[MS1] NaGaGeO4 (I-4): CBM effective mass = 0.41 m0